Computed values

AlN(10-10), with one OH on each top Al and one H on each top N, after replacing 2.2 OH per nm² by Cl, 0.93 nm² slab cell by HSE06//r2SCAN+rVV10 (remark: the starting surface has a lower form) -> shift of the vacuum level from the unmodified surface (against the potential deep in the slab) 0.62 eV
rearranged fluorinated m-HfO2(-111) with surface F, after 3.1 O/nm² are each replaced by 2 F, 1.31 nm² slab cell by HSE06//r2SCAN+rVV10 (remark: a rebuilt layer, which a real surface needn't reach) -> shift of the vacuum level from the unmodified surface (against the potential deep in the slab) -0.20 eV